TiBa4Sb4 in P42/nmc, Te_{Sb} center by r2SCAN+rVV10 with HSE06 band edges (remark: further charges may be stable) -> (−/0) CTL above the VBM 1.03 eV, (−/0) CTL below the CBM 0.05 eV
In2Si2O7 in C2/m, interstitial O by r2SCAN with HSE06 band edges -> (+/2+) CTL above the VBM 1.40 eV, (+/2+) CTL below the CBM 3.31 eV
rhombohedral AlLaO3 in R-3c, (Mg_{Al} + H_{i}) complex by DFT-r2SCAN (remark: a level of Mg_Al–H_i may be missing) -> (2−/0) CTL above the VBM 3.62 eV
LuTlTe2 in R-3m, Zr_{Lu} center by DD-RSH-CAM -> (0/+) CTL above the VBM 0.22 eV, (0/+) CTL below the CBM 0.77 eV, (−/0) CTL above the VBM 0.73 eV, (−/0) CTL below the CBM 0.27 eV